| Compound | Symmetry | Functional | Volume [A^3/atom] |
|---|---|---|---|
| CuK4CsO2Se | P4/mmm | PBEsol+D3 | 28.1 |